First-principles data

VOsSi (Pnma) | r2SCAN | bulk elastic modulus: 219 GPa
TiVC2 (P6_3/mmc) | r2SCAN | bulk elastic modulus: 281 GPa
MgAu6Ga2 (P-62m) | PBE | bulk elastic modulus: 106 GPa
Rh3ZnAl2 (P-3m1) | r2SCAN | bulk elastic modulus: 210 GPa
CeIr2B (P6222) | PBE | bulk elastic modulus: 189 GPa
SrCu2O3 (Cmmm) | r2SCAN | bulk elastic modulus: 108 GPa
Ta2VRe (Fm-3m), NM calculation | r2SCAN | bulk elastic modulus: 249 GPa
α-RuP4 (P21/c), no spin | r2SCAN | bulk elastic modulus: 157 GPa
LuAgSn (P-62m) | r2SCAN | bulk elastic modulus: 84 GPa
PtHfTe (P4/nmm) | r2SCAN | bulk elastic modulus: 113 GPa
AlGeSbO6 (P312) | r2SCAN | bulk elastic modulus: 248 GPa
TaMoN2 (P6_3/mmc) | r2SCAN | bulk elastic modulus: 360 GPa